Simulation summary

monoclinic Mn2AuN in P21/m, No. 11 by DFT (r2SCAN) → average net Bader charge per Mn atom 1.14 e, average net Bader charge per Au atom -0.66 e, average net Bader charge per N atom -1.62 e
trigonal K2Pa(PO4)2 in P-3, No. 147 by DFT (r2SCAN) → average net Bader charge per K atom 0.89 e, average net Bader charge per Pa atom 2.83 e, average net Bader charge per P atom 3.87 e, average net Bader charge per O atom -1.54 e
monoclinic CeAs2P3 in P21/m, No. 11 by DFT (r2SCAN) → average net Bader charge per Ce atom 1.70 e, average net Bader charge per As atom -0.41 e, average net Bader charge per P atom -0.29 e
hexagonal RhIn6Ge2 in P-62m, No. 189 by DFT (r2SCAN) → average net Bader charge per Rh atom -1.02 e, average net Bader charge per In atom 0.39 e, average net Bader charge per Ge atom -0.65 e
K3ThCl7 in Cm by r2SCAN+rVV10 → average net Bader charge per K atom 0.87 e, average net Bader charge per Th atom 2.64 e, average net Bader charge per Cl atom -0.75 e
tetragonal Rb4FeS4 in P42/nmc, No. 137 by r2SCAN+rVV10 → average net Bader charge per Rb atom 0.80 e, average net Bader charge per Fe atom 1.13 e, average net Bader charge per S atom -1.09 e
orthorhombic Sr3Pt4Sb4 in Immm, No. 71 by r2SCAN+rVV10 → average net Bader charge per Sr atom 1.46 e, average net Bader charge per Pt atom -1.14 e, average net Bader charge per Sb atom 0.05 e
pyrochlore Pb2Gd2O7 by DFT (r2SCAN) → average net Bader charge per Pb atom 2.14 e, average net Bader charge per Gd atom 2.22 e, average net Bader charge per O atom -1.25 e
tetragonal ZrTaAu in P4/nmm, No. 129 by DFT (r2SCAN) → average net Bader charge per Zr atom 1.40 e, average net Bader charge per Ta atom -0.37 e, average net Bader charge per Au atom -1.03 e
K3Cu2PuCl9 in C2/m by r2SCAN+U+rVV10 → average net Bader charge per K atom 0.89 e, average net Bader charge per Cu atom 0.79 e, average net Bader charge per Pu atom 2.10 e, average net Bader charge per Cl atom -0.70 e
tetragonal Ag3SiTe4 in I-42m, No. 121 by r2SCAN+rVV10 → average net Bader charge per Ag atom 0.14 e, average net Bader charge per Si atom 0.86 e, average net Bader charge per Te atom -0.32 e
cubic FrVN2 in Fd-3m, No. 227 by DFT (r2SCAN) → average net Bader charge per Fr atom 0.80 e, average net Bader charge per V atom 1.96 e, average net Bader charge per N atom -1.38 e
cubic KIrCl6 in F-43m, No. 216 by r2SCAN+rVV10 → average net Bader charge per K atom 0.88 e, average net Bader charge per Ir atom 1.38 e, average net Bader charge per Cl atom -0.38 e
monoclinic GdNiB5O10 in P21/c, No. 14 by r2SCAN+U → average net Bader charge per Gd atom 2.27 e, average net Bader charge per Ni atom 1.40 e, average net Bader charge per B atom 2.43 e, average net Bader charge per O atom -1.58 e
orthorhombic Cs2Li3AlO4 in Ibam, No. 72 by DFT (r2SCAN) → average net Bader charge per Cs atom 0.80 e, average net Bader charge per Li atom 0.88 e, average net Bader charge per Al atom 2.52 e, average net Bader charge per O atom -1.69 e
Ba2AgZn3In4 in P-4m2 by DFT (r2SCAN) → average net Bader charge per Ba atom 1.24 e, average net Bader charge per Ag atom -0.56 e, average net Bader charge per Zn atom -0.34 e, average net Bader charge per In atom -0.23 e